First-principles data

a free-standing (110) film of 6 cation layers cut from tetragonal (P42/nmc) ZrO2, indexed on a 3.6 × 3.6 × 5.2 Å cell, 2×1 cell, bare, held to its symmetry; r²SCAN+rVV10 (remark: not checked against measurements; keeps its phase only while its symmetry is held); cation layer 1 effective coordination number (layers numbered from the surface, mean of top and bottom): 5.3; cation layer 2 effective coordination number (layers numbered from the surface, mean of top and bottom): 6.3; cation layer 3 effective coordination number (layers numbered from the surface, mean of top and bottom): 6.5
bixbyite In2O3, boron replacing indium (BIn), 1×10²⁰ cm⁻³ of neutral B_In defects, C2 host site, B relaxed into an interstitial-vacancy-like configuration; HSE06 (partly with r²SCAN force constants) + T-matrix and Boltzmann transport (remark: the same calculation in r2SCAN missed its lab check); average inverse phonon lifetime due to defects at 0.5 THz: 0.20 ns⁻¹; average inverse phonon lifetime due to defects at 1 THz: 3.5 ns⁻¹; average inverse phonon lifetime due to defects at 1.5 THz: 26 ns⁻¹; average inverse phonon lifetime due to defects at 2 THz: 100 ns⁻¹; average inverse phonon lifetime due to defects at 3 THz: 140 ns⁻¹; average inverse phonon lifetime due to defects at 4 THz: 130 ns⁻¹
Sc at the Σ5 (310)[001] symmetric tilt grain boundary in fcc Cu, 1.24 solute atoms per nm²; r²SCAN (remark: this method missed its lab check); ΔE_seg of the lowest-energy segregation site vs. the most stable bulk Cu site (negative = favourable): -1.44 eV
methylated amorphous SiO2 with 2.8 Si-CH3/nm² and 1.4 OH/nm² (model of SiOCH), reaction O-H* + SiH2I2 → O-SiHI2* + H2, supercell area of 1.45 nm²; r²SCAN+rVV10 (remark: one patch of a glass that a learned potential made; the slab may have a lower form); H-H separation at the saddle point (bond formed in the reaction): 1.12 Å; dTS(Si–O) of the bond formed in the reaction: 1.81 Å; dTS(O–H) of the bond cleaved in the reaction: 1.15 Å; dTS(Si–H) of the bond cleaved in the reaction: 1.66 Å; TS imaginary frequency (lower bound): 1328 cm-1
polar Pca2_1 Hf0.5Zr0.5O2(001) slab between the O faces of two IrO2(100) electrodes shorted together, 4 cation planes thick, ordered alloy, rutile IrO2 strained to fit the film, abrupt single-domain model, polarization counted from cubic fluorite, polarity named as it started, at the interface that the polarization points toward; r²SCAN+rVV10 (remark: not checked against measurements; the film distorted out of its phase; the film reconstructed here); vertical distance between the outermost film cations and the electrode's surface plane: 1.65 Å; rumpling of the electrode's first atomic plane: 0.50 Å; Bader charge per unit area of the electrode half nearer the interface: -1.50 e/nm²; Bader atomic charge averaged over the film's outermost O atoms: -1.13 e; maximum height of the film's O atoms above its outermost cation plane: 1.26 Å
Co/Si-terminated CoSi(100) with adsorbed SiH2N(CH3)2; rev-vdW-DF2; longest Si–H bond in the adsorbed species: 1.74 Å
Sn_Ru substitutional defect in amorphous Ru50Ta50, site average; r²SCAN (remark: not checked against measurements; a learned potential made the glass; only 2 sites gave a value); substitution energy relative to bulk Sn and bulk Ru: 0.55 eV
3C-SiC crystal (F-43m) with 1.5×10²¹ antimony atoms per cubic centimeter incorporated on 3.12% of its silicon sites, non-SOC calculation, ordered array of neutral impurities, host at its undoped r2SCAN lattice constants; HSE06 on r²SCAN geometries (remark: not checked against measurements); no. of mobile electrons per dopant atom: 1; calculated forbidden energy gap of the dopant-free host: 2.223 eV
pseudomorphic vanadium on zinc (0001), 3 ML thick; r²SCAN+rVV10; work function: 5.03 eV; min. distance, first deposited layer to substrate zinc atoms: 2.70 Å; average Bader charge of the first-layer atoms: 0.15 e; unsigned Hirshfeld spin moment per atom in the outermost layer: 0.73 μB; d-band center (εd) of the topmost layer relative to EF: 0.71 eV
RuCp2 adsorbed on Al-terminated RuAl(100); RPBE//rev-vdW-DF2 (remark: the same calculation in rev-vdW-DF2 missed its lab check); Ead (negative = bound): 0.15 eV; formation energy E_f with respect to solid ruthenium and gaseous CH4 and H2: 13.14 eV
gaseous ZrCpF2⁻, singlet, anion of: (cyclopentadienyl)difluorozirconium; ωB97M-V//ωB97X-D3(BJ); electronic energy of the triplet state with respect to the singlet state: 0.30 eV
the gas-phase reaction TiCl3(NHiPr) → TiCl3 + NHiPr; CCSD(T)//PBE0-D3(BJ) (remark: not checked against measurements); reaction enthalpy for bond cleavage at 298 K: 340.8 kJ mol⁻¹
the gas-phase dissociative electron attachment e⁻ + SnMe3(NEt2) → SnMe3⁻ + NEt2; ωB97M-V//ωB97X-D3(BJ) (remark: not checked against measurements); thermodynamic energy threshold E_thr at 0 K: 1.14 eV
gas-phase ion-pair formation e⁻ + AlH2Ph → AlH2⁺ + Ph⁻ + e⁻; B2GP-PLYP-D3(BJ)//ωB97X-D3(BJ) (remark: not checked against measurements); thermodynamic energy threshold E_thr at 0 K: 10.01 eV
the aqueous conversion of [Sn(NH3)(OH)(H2O)3]⁺ (roughly square pyramidal, singlet) to [Sn(NH3)(OH)(H2O)2]⁺ (seesaw, singlet), balanced by liquid water; ωB97M-V/SMD//B3LYP-D4 with no outer waters (remark: not checked against measurements); standard Gibbs energy difference (products − reactants) at 25 °C: -16.3 kJ mol⁻¹
In-Ga-Zn oxide (amorphous, 5:1:3 metal atomic ratio), O atom (neighbours Ga at 1.84 Å (which has 4 O), In at 2.09 Å (5 O), In at 2.14 Å (6 O)), sample 2, generated by quenching, no defect introduced, smeared by 1 eV, energy axis anchored to the peak position measured for ZnO; r²SCAN with a full core hole (remark: such values missed their lab check; a learned potential made the glass); E_onset (O K-edge, σ = 0.25 Mb): 532.24 eV; center of mass of the O K-edge XAS spectrum between 528 and 548 eV: 538.07 eV; O K-edge XANES peak energy (peak 1 of 3): 534.2 eV; O K-edge XAS peak position (peak 2 of 3): 536.7 eV; O K-edge XANES peak position (peak 3 of 3): 539.8 eV
an isolated pair of neutral Cr and I atoms, lowest electronic state found, spin-unrestricted; scalar-relativistic r²SCAN; expectation value of S² at a separation of 1.3 Å: 8.77; expectation value of S² at a separation of 1.4 Å: 8.79; expectation value of S² at a separation of 1.5 Å: 8.80; expectation value of S² at a separation of 1.6 Å: 8.79; expectation value of S² at a separation of 1.8 Å: 8.79; expectation value of S² at a separation of 2 Å: 8.79
clean Si(001)-(2×1), neutral N atom on Si's site, surface supercell of 2.36 nm²; RPBE//r²SCAN+rVV10 (remark: r2SCAN+rVV10 missed its lab check; includes a rearrangement of the surface; the dopant has lost some of that site's bonds); E(layer 2) − E(layer 9): -0.99 eV
In-Ga-Zn oxide (amorphous, 3:1:1 metal atomic ratio), O atom (bonded to 4 In; 2.49 Å from the defect) at an O vacancy (charge +2; the missing O was bonded to 4 In; nearest metals In at 2.3 Å, In at 2.4 Å, In at 2.5 Å, In at 2.6 Å and In at 3.6 Å); LAK on r²SCAN geometries (remark: such values missed their lab check; a learned potential made the glass); nuclear quadrupole coupling constant C_Q of ¹⁷O: 1.31 MHz
amorphous HfO2 with 6.7 OH/nm², tricarbonyl(trimethylenemethane)ruthenium adsorbed on a full inhibitor layer of 3-hexyne (bound by hexyne + H* → C6H11*; 2.5 per nm²), less one molecule per cell,, supercell area of 1.19 nm²; r²SCAN+rVV10 (remark: one patch of a glass that a learned potential made); minimum interatomic distance between C of the adsorbed molecule and H of the substrate surface: 2.38 Å; height of the precursor Ru atom above the topmost heavy atom of the undisturbed layer: -0.5 Å; net Bader charge on the adsorbed molecule: 0.00 e
beta-Si3N4 (space group P6_3/m, #176), zinc replacing silicon (ZnSi), μ_tot(q = 0) = 2 μB, μ_tot(q = -1) = 1 μB; HSE06 (remark: such values missed their lab check); effective phonon energy at charge 0, 0/-1 configuration coordinate: 52 meV; reorganisation energy λ for q = -1, starting at the q = 0 equilibrium geometry: 0.75 eV; SHR in charge state -1, from the geometry of charge state 0: 10; effective phonon energy at charge -1, 0/-1 configuration coordinate: 64 meV; emission FWHM at 0 K for electron capture in charge state 0: 0.60 eV
tetragonal (P42/nmc) ZrO2 with Zn on 3.12% of the cation sites and compensating vacancies on 1.56% of the O sites, clamped to the polar phase's (001) plane at 0% biaxial strain, in its own lowest orientation, one quasi-random Zr31ZnO63 cell; r²SCAN (remark: not checked against measurements); shortest axis of the pseudocubic unit cell: 5.070 Å; intermediate pseudocubic lattice parameter: 5.094 Å; maximum pseudocubic lattice parameter: 5.280 Å
InGaZnO4 (amorphous, quench rate = 3 K/ps), Ga atom (bonded to 4 O at 1.82 to 1.88 Å), defect-free, melt-quenched sample 7; r²SCAN with semicore states (remark: such values missed their lab check; a learned potential made the glass); NQCC C_Q for Ga-71: 26.2 MHz
a-GaZnO (Ga:Zn = 1:2), Ga atom (bonded to 4 O; 2.88 Å from the defect) at interstitial H (charge -1; as H on metal; nearest metals Ga at 1.6 Å, Zn at 1.8 Å, Zn at 2.8 Å, Ga at 2.9 Å and Ga at 2.9 Å); r²SCAN (remark: such values missed their lab check; a learned potential made the glass; usually not the lowest form at this charge; the sign means little, as η is near 1); NQCC C_Q for Ga-71: 10.9 MHz; EFG tensor asymmetry: 0.97